Computed values

| Crystal | Space group | Functional | Remark | Result |
|---|---|---|---|---|
| LaNbS4 | P2/c, No. 13 | DFT (PBEsol) | doubtful | hole mass (harmonic mean over directions) 0.664 m_e |
| NbW | P42/mmc, No. 131 | DFT (r2SCAN) | - | resistivity from phonons at 300 K (in the basal plane) 51.84 μΩ cm; resistivity from phonons at 300 K (along c) 64.56 μΩ cm; electron-phonon coupling constant λ 0.719; electrons' mean free path at 300 K 2.366 nm |